Computed values

SnSi9 (space group Imm2)
functional: PET-OMAD-S (machine-learned potential)
shear modulus (Hill average): 43.10 GPa
Young's modulus (Hill average): 109.7 GPa
Poisson's ratio (Hill average): 0.273
Vickers hardness (empirical estimate): 6.508 GPa
longitudinal speed of sound in a polycrystal: 6.887 km/s
transverse speed of sound in a polycrystal: 3.849 km/s

TlCdRhCl₆ (thallium cadmium rhodium chloride) (space group P312)
functional: HSE06
theoretical band gap: 3.28 eV

CsAcF₄ (cesium actinium fluoride) (space group P4/mmm), [001] axis strained uniaxially by +2%
functional: r2SCAN
remark: without LO-TO splitting
highest zone-center phonon frequency: 345 cm-1

rocksalt zirconium nitride (space group Fm3̄m), -1.6% biaxial strain parallel to (111)
functional: PBEsol
density of states within about 0.2 eV of the Fermi level: 0.316 states/eV per atom
mean Fermi velocity: 10.27 10⁵ m/s
mean in-plane stress, positive in tension: -7.178 GPa

VWCu₂ intermetallic (space group Cmmm), at the lattice parameters of VWIr₂
functional: r2SCAN
theoretical band gap: 0.00 eV

ZrIr2Zn (space group Fm-3m), on the lattice of ZrCu2Zn
functional: r2SCAN
remark: doubtful
electron-phonon coupling constant λ: 0.038
electrons' mean free path at 300 K: 73.61 nm

CdNb₂O₆ (cadmium metaniobate) (space group C2/m)
functional: r2SCAN
lowest optical phonon at the zone centre (negative if imaginary): 89.26 cm⁻¹

RbK₂P (rubidium potassium phosphide) (space group Fm3̄m)
functional: r2SCAN+D3(BJ)
formation energy: -0.36 eV/atom

Rh₃Sn intermetallic (space group I4/mmm), -1% biaxial strain parallel to (100)
functional: r2SCAN
remark: without LO-TO splitting
highest zone-center phonon frequency: 226 cm-1

HfMoWC₂ (hafnium molybdenum tungsten carbide) (space group R3m)
functional: HSE06
volume: 12.5 Å³/atom

RbLiWO₄ (rubidium lithium tungsten oxide) (space group I4̄), [001] axis strained uniaxially by -2.4%
functional: HSE06
remark: without LO-TO splitting
highest zone-center phonon frequency: 986 cm-1

ordered BaAl₂Si₁.₅Ge₀.₅ (space group P4̄m2)
functional: PBEsol
lowest optical phonon at the zone centre (negative if imaginary): 65.05 cm⁻¹
resistivity from phonons at 300 K (in the basal plane): 14.48 μΩ cm
resistivity from phonons at 300 K (along c): 189.6 μΩ cm
electron-phonon coupling constant λ: 0.555
electrons' mean free path at 300 K: 7.216 nm